{"formula": "Nb1 Se8 Ti2 V1", "sg": "Pmmm, No. 47", "xc": "PBEsol", "DOS within ~0.4 eV of E_F [states/eV per atom]": 0.556, "spin polarization around the Fermi energy [%]": 29.90, "maximum local spin moment [μB]": 1.077}